crystal & space group & case & method & calculated electronic band gap [eV] \\
\hline
Al$_2$B$_3$P$_4$As & R3m, No. 160 & - & HSE06 hybrid DFT & 1.05 \\
Cd$_2$Sn$_3$O$_8$ & C2/m, No. 12 & 1.5 GPa & HSE06 hybrid DFT & 2.99 \\